DFT results

TaTi5Fe2 (space group P-4m2); r2SCAN; E_form 0.11 eV per atom
rhombohedral BaAl (space group R-3m), Ga substitutional on Al (GaAl), 1 out of 14; HSE06; ΔE_sub -0.42 eV
CoNi3Cu2 (space group P3m1), (11-20) surface, 4.9 Å film; HSE06; work function 4.21 eV
rhombohedral CaYTeSe (space group R3m); WC; calculated E_gap 0.00 eV
trigonal TaRhP (space group P31m), neutral Rh-on-P antisite (RhP) (9-fold site), supercell of 27 atoms; HSE06 (remark: doubtful: the average over energy may be far from the value at the Fermi level itself, and can even change the other way); density of states N(E) averaged over approximately E_F ± 0.4 eV 0.310 states/eV per atom
triclinic Pb6Te3SeBr4 (space group P1); r2SCAN; mass density 6.402 g/cm3; average nearest-neighbor distance 3.043 angstrom; unit-cell parameter a 7.836 angstrom; lattice parameter b 9.052 angstrom; c 9.143 angstrom; average distance from Te to its 5 nearest neighbors 3.192 angstrom
tetragonal MgNb2Ir3 (1 1 0) surface (space group P4/mmm), 8.2 Å thick film; r2SCAN (remark: doubtful); density of states N(E) averaged over approximately E_F ± 0.2 eV 0.606 states/eV per atom
trigonal Pd2SnSe3 (space group P-3), neutral Se monovacancy (VSe), supercell of 36 atoms; HSEsol; density of states N(E) averaged over approximately E_F ± 0.4 eV 0.333 states/eV per atom
BaAu3In3 (space group Pmmn); HISS; density of states N(E) averaged over approximately E_F ± 0.4 eV 0.320 states/eV per atom
orthorhombic Cu2HgSiSe2Te2 (space group Fmm2), neutral Si monovacancy (VSi), relative to the pure elements, supercell of 32 atoms; PBEsol; defect formation energy 1.71 eV
Ni3Fe5 (space group Cmmm); PET-OMat-S (machine-learned potential); Voigt–Reuss–Hill shear modulus 49.79 GPa; VRH-averaged elastic modulus E 133.9 GPa; highest Gamma-point phonon wavenumber of the calculated cell 296.0 cm^-1; ν_VRH 0.345; longitudinal sound velocity v_l (polycrystalline) 5.028 km/s; v_t (polycrystal) 2.448 km/s
orthorhombic Cu2InAlO4 (space group Pmma); AK13; calculated largest spacing between adjacent energy levels near the Fermi level 1.569 eV; calculated gap between the highest occupied and lowest unoccupied levels 1.569 eV
orthorhombic ZrPdSn (1 0 0) surface (space group Pnma), 13.0 Å thick film; HSE06; calculated E_gap 0.00 eV
tetragonal HfPd4Au4 (1 0 0) surface (space group I4/mmm), 8.6 Å thick film; r2SCAN; work function 4.64 eV
trigonal SrCoO6At (space group P312); r2SCAN; effective mass of electrons 1.25 m_e
orthorhombic BaS3 (space group Aea2); PBEsol (remark: doubtful: two programs disagree under PBEsol); E_form -1.12 eV per atom